Simulation summary

At the ωB97M-V//r²SCAN+rVV10 level, the reaction Co* + 2 Cl* + HBr(g) → Co vacancy + CoClBr(g) + HCl(g) at a top Co atom (originally bonded to 5 Cl) on CoCl2(10-14) (1.49 nm² cell) (remark: r2SCAN+rVV10 missed its lab check on which materials etch) shows an energy change of the overall reaction per etched atom of 2.98 eV.
According to RPBE//r²SCAN+rVV10, the reaction Ga* + 3 F* + 2 Sn(acac)2(g) → Ga vacancy + GaF(acac)2(g) + 2 SnF(acac)(g) at a top Ga atom (originally bonded to 3 F and 2 O) on F-terminated β-Ga2O3(010) (11.6 F/nm²) (1.37 nm² supercell) (remark: r2SCAN+rVV10 missed its lab check on which materials etch; the surface is metastable, as it has a lower form) has an energy change of the overall reaction per etched atom of 0.63 eV.
According to r²SCAN+rVV10, the reaction Al* + 3 F* + Sn(acac)2(g) → Al vacancy + AlF2(acac)(g) + SnF(acac)(g) at a top Al atom (originally bonded to 3 F and 3 O) on fluorinated α-Al2O3(0001), with 10.2 F per nm² (in a rebuilt form of the surface, 1.37 nm² cell) (remark: this method missed its lab check on which materials etch; the starting site has a lower form; the surface has many rebuilt forms, and lower ones may exist) has an energy change of the overall reaction per etched atom of 3.30 eV.
According to ωB97M-V//r²SCAN+rVV10, the reaction Ti* + 4 F* + 3 HCl(g) → Ti vacancy + TiFCl3(g) + 3 HF(g) at a top Ti atom (originally bonded to 4 O and 2 F) on fluorinated anatase TiO2(101) carrying 10.3 F/nm² (1.16 nm² supercell) (remark: r2SCAN+rVV10 missed its lab check on which materials etch) has an energy change of the overall reaction per etched atom of 4.33 eV.